We ran r2SCAN+U on Ag2MnAuCl8 in P-1 and found that its 3p-projected electron count per Cl site in the occupied bands is 5.5 and its mean energy of the filled chlorine 3p states measured from the valence band edge is -2.66 eV.